ωB97M-V/SMD//B3LYP-D4 gives the aqueous cleavage of the In-N bond of In(OH)F(H2O)-NHIn(OH)2(H2O) (a cluster model of InN) by HCl (3 further explicit waters, etchant at 1 mol/L, its parts already together, a path on which the metal first binds the new group) (remark: this method missed its lab check; includes the metal's uptake of water; the metal may hold too few waters; forms with a further bridge, which can be much lower, were left out) an E_elec(TS2, In–N breaking and H transfer) − E_elec(separated reactants) of -120.3 kJ mol⁻¹.

ωB97M-V/SMD//B3LYP-D4 predicts that the aqueous cleavage of the In-As bond of In(OH)2(H2O)-AsH2 (a cluster model of InAs) by acid hydrolysis with H3O⁺ (6 further explicit waters, etchant at 1 mol/L, hydrolysis) (remark: this method missed its lab check; the vibrations don't confirm a saddle; includes the metal's uptake of water; the metal may hold too few waters) has an electronic energy of the second transition state (In–As bond breaking) with respect to the isolated reactants of -65.7 kJ mol⁻¹.

ωB97M-V/SMD//B3LYP-D4 predicts that the aqueous cleavage of the Ti-N bond of Ti(OOH)(OH)2-NHTi(OH)3 (a cluster model of titanium nitride in peroxide) by HCl (microsolvated by 3 additional H2O, c(preassociated etchant) = 1 mol/L, entering ligand first adds to the metal center) (remark: this method missed its lab check; no saddle was found, so a constrained structure stands in for it; includes the metal's uptake of water; the metal may hold too few waters; forms with a further bridge, which can be much lower, were left out) has an electronic energy of the second transition state (Ti–N bond breaking) with respect to the isolated reactants of -64.1 kJ mol⁻¹.

ωB97M-V/SMD//B3LYP-D4 predicts that the aqueous cleavage of the Mo-O bond of MoO2(OH)-OMoO2OH (a cluster model of MoO3) by oxalic acid (3 further explicit waters, etchant at 1 mol/L, a path on which the metal first binds the new group) (remark: this method missed its lab check; no saddle was found, so a constrained structure stands in for it; includes the metal's uptake of water; the metal may hold too few waters; forms with a further bridge, which can be much lower, were left out) has an electronic energy of TS2 (Mo–O bond formation) relative to separated reactants of -65.6 kJ mol⁻¹.

ωB97M-V/SMD//B3LYP-D4 predicts that the wet-etch step in which aqueous F⁻ breaks the Si-Ge bond of the SiGe cluster model SiH2(GeH3)-GeH3 (6 additional explicit water molecules, 1 M etchant, associative mechanism) (remark: this method missed its lab check; no saddle was found, so a constrained structure stands in for it) has an electronic energy of the second transition state (Si–Ge bond breaking) with respect to the isolated reactants of 21.2 kJ mol⁻¹ and an electronic energy of TS3 (Si–O bond formation) relative to separated reactants of 23.8 kJ mol⁻¹.

ωB97M-V/SMD//B3LYP-D4 predicts that the aqueous cleavage of the Si-O bond of Si-OH at a corner of the cube Si8O12, whose other corners bear H (a cluster model of SiO2) by H3PO4 (3 additional explicit water molecules, 1 M etchant, associative mechanism) (remark: this method missed its lab check; a structure keeps a stray imaginary mode; the vibrations don't confirm a saddle) has an electronic energy of the second transition state (3 hydrogen transfers) with respect to the isolated reactants of 8.8 kJ mol⁻¹.